Calculated properties

Calculations on Cu4NiSr5 [Cmcm] with r2SCAN meta-GGA yield a theoretical band gap of 0.00 eV. With HSE06 hybrid DFT, we obtain for Rb2MgSiTe2Se2 [P-421m] a theoretical band gap of 2.69 eV. Calculations on Ga6Te5Se [Cmc21] with r2SCAN+rVV10 yield a theoretical band gap of 0.85 eV. With r2SCAN meta-GGA, we obtain for Ti3GeN [Cmcm] a theoretical band gap of 0.00 eV. With r2SCAN meta-GGA, we obtain for CoMn5V4 [P2/m] a theoretical band gap of 0.00 eV. Calculations on In4AsP3 [P-43m] with HSE06+D3 yield a theoretical band gap of 1.32 eV. Calculations on SiC [Pmc21] with HSE06 hybrid DFT yield a theoretical band gap of 3.09 eV. Experimentally, SiC (4H, P63mc) has a band gap of 3.26 eV (indirect). Calculations on GaAl4P5 [P21] with HSE06 with spin-orbit coupling yield a theoretical band gap of 2.50 eV. Calculations on YCa5Ge3 [Cccm] with r2SCAN meta-GGA yield a theoretical band gap of 0.00 eV. Calculations on CuInHfS4 [Imma] with HSE06 hybrid DFT yield a theoretical band gap of 1.26 eV. Calculations on Be24Zn7GeTe32 [P-43m] with HSEsol yield a theoretical band gap of 1.38 eV. With r2SCAN+rVV10, we obtain for Cs5BiHfO3 [Cmc21] a theoretical band gap of 0.09 eV. Calculations on TaCu2AgTe4 [P-42m] with an optimally tuned hybrid with spin-orbit coupling yield a theoretical band gap of 1.81 eV. Calculations on In3AlS6 [R3] with DD-r2SCANH with spin-orbit coupling yield a theoretical band gap of 2.23 eV. Calculations on CuLaNaH5 [Ama2] with HSE06 hybrid DFT yield a theoretical band gap of 1.52 eV. With HSE06 hybrid DFT, we obtain for Mn3Y2Te3O18 [R-3c] a theoretical band gap of 4.19 eV.